DFT results

Calculations on an Os-on-Ga substitution in IGZO (InGaZnO4) [P2/m, #10] (Ga and Zn ordered in rows, charge +3, spin 1, about Cs symmetry, nucleus: O with 1 Ga at 1.93 Å, 1 Os at 2.06 Å and 2 Zn at 2.10 Å, 2.06 Å from the atom with the most spin) with hybrid DFT (HSE06) (remark: the sign means little, as η is near 1) yield a quadrupole coupling eQVzz/h of ¹⁷O of 2.59 MHz and a field-gradient asymmetry η of 1. Calculations on tris(dimethylamino)(methyl)silane adsorbed on a-Al2O3 with a surface OH coverage of 7.2 per nm² (in-plane cell area 1.11 nm²) with rev-vdW-DF2//r2SCAN+rVV10 (remark: not checked against measurements; one patch of a glass that a learned potential made; the slab has a lower form) yield a molecular adsorption energy (negative if bound) of -1.00 eV. Calculations on the reaction Ru(cymene)(tmm)(g) + 28/3 HCHO(g) → Ru(s) + 7 C2H2(g) + 28/3 CO(g) + 37/3 H2(g) (cymene: p-cymene, tmm: trimethylenemethane) with rev-vdW-DF2 (remark: this method missed its lab check, putting depositions too far uphill) yield an electronic reaction energy of 21.02 eV, a reaction free energy with each gas at 1 bar (200 °C) of 5.90 eV, a reaction free energy with each gas at 1 bar (300 °C) of 3.34 eV and a reaction free energy with each gas at 1 bar (400 °C) of 0.76 eV. With r2SCAN+rVV10, we obtain for HfCl4 adsorbed on a full inhibitor layer of 3-hexyne (bound by hexyne → C6H9* + ½ H2; 3.4 per nm²) on clean cobalt (0001) surface (in-plane cell area 1.47 nm²) a shortest distance from the molecule's Cl to an inhibitor's H of 2.87 Å, a height of the precursor's Hf above the undisturbed layer's top heavy atom of 2.5 Å and a net Bader charge of the adsorbed molecule of 0.01 e. Calculations on the gas-phase dissociation PhSH → C6H5S (SMILES [S]c1ccccc1) + H (parent molecule: benzenethiol) with PBE0-D3(BJ)//ωB97X-D3(BJ) (remark: not checked against measurements) yield a bond dissociation energy at 0 K of 3.26 eV. With rev-vdW-DF2, we obtain for the band of the bend of OH bonded to two Hf (mixed with the Hf-O stretch of OH bonded to two Hf; the 4th highest in wavenumber of 5 such; one mode per cell) at the reacting site after the step (O)2HfCl2* + H2O → (O)2HfCl(OH)* + HCl (earlier: HfCl4 binds at O-H and loses Cl as HCl, then the grafted group loses Cl as HCl to another O-H) on hydroxylated (-111) surface of monoclinic HfO2 with 2.3 terminal OH/nm² and 2.3 bridging OH/nm² (1.3 nm² per periodic cell) (remark: not checked against measurements; the product may have lower forms; less sure, as it couples to atoms that were held) an infrared intensity (per cell, field normal to the surface) of 20 km/mol. With transition-state theory on optB88-vdW//r2SCAN+rVV10, we obtain for the reaction O-H* + CoCp2 → O-Co(C5H5)* + CpH (CoCp2 = bis(cyclopentadienyl)cobalt) at a full inhibitor layer of (dimethylamino)trimethylsilane (bound by SiMe3(NMe2) + H* → SiC3H9* + C2H7N; 2.8 per nm²) on amorphous SiO2 with 4.1 OH per nm² (1.45 nm² cell, gas at 10 Pa) (remark: not checked against measurements; a higher saddle may lie on the way; from a constrained structure, not a true saddle; one patch of a glass that a learned potential made; the slab has a lower form; with estimated vibrations) a Arrhenius activation energy of the reaction from the adsorbed state (250 °C) of 2.77 eV, a log10 of the rate constant of the reaction from the adsorbed state in s⁻¹ (250 °C) of -15.4 and a log10 of the reaction probability per collision (250 °C) of -26.1. Calculations on a wurtzite-type GaN(0001) layer contacted on both sides by grounded NiAl(110) electrodes (8 cation planes thick, CsCl-type NiAl strained to fit the film, abrupt single-domain model, at the interface that the polarization points toward) with r2SCAN+rVV10 (remark: not checked against measurements) yield a distance from the film's outermost cations to the electrode's first plane of 2.37 Å, a buckling of the electrode's first plane of 0.24 Å, a Bader charge of the nearer half of the electrode of -0.98 e/nm², a mean Bader charge of the film's outermost N of -1.58 e and a greatest height of the film's N beyond its outermost cations of -0.67 Å.